According to DFT-HSE06, an O vacancy with added 2 F near the interface of amorphous HfO2 on amorphous InGaZnO4 (6.3 Å into the amorphous InGaZnO4 from interface 1) (remark: one site in one model; shallow levels aren't counted) has a charge state stable throughout the band gap of amorphous InGaZnO4 of 0.00 e.

According to HISS, near-interfacial H_i defect in an a-SiO2/a-InGaZnO4 stack (amorphous InGaZnO4 layer, 4.0 Å away from interface 2, bonded to 1 oxygen when the charge is +1 and to 1 gallium when it is -1) (remark: one site in one model; shallow levels aren't counted; its depth differs with its charge) has a charge state stable throughout the band gap of amorphous InGaZnO4 of 1 e.

According to DFT-r2SCAN, O vacancy decorated with 2 H atoms near the amorphous Al2O3/amorphous InGaZnO4 interface (at a depth of 2.0 Å in amorphous Al2O3 from interface 2) (remark: one site in one model; shallow levels aren't counted; the passivant doesn't stay bonded at the defect; includes a wider rearrangement of the stack; its depth differs with its charge) has a charge state stable throughout the band gap of amorphous InGaZnO4 of 4 e.